[r2SCAN+rVV10] clean stepped Si(001)-2×1 with rebonded SB steps, reaction GeCl2(g) → GeCl2* (addition to dangling bonds; the Ge atom bridges the two sites) at the two atoms of the upper terrace's last dimer (bare Si and bare Si), 4.73 nm² cell (remark: other bonds change too; the steps were kept buckled, though a level form with spins is lower in some methods): TS bond distance Ge-Si, shorter of the two bonds formed in the reaction = 2.51 Å, TS bond distance Ge-Si, longer of the two bonds formed in the reaction = 3.13 Å, lower bound on the imaginary mode frequency at the first-order saddle point = 56 cm⁻¹